1. GaAl2B2As5 (Imm2), -3% [100] uniaxial strain, lateral dimensions fixed: DFT-r2SCAN electron band mass 0.36 m_e
2. ordered W0.25Mo0.75O3 (Pm): DFT-PBE electron band mass 0.87 m_e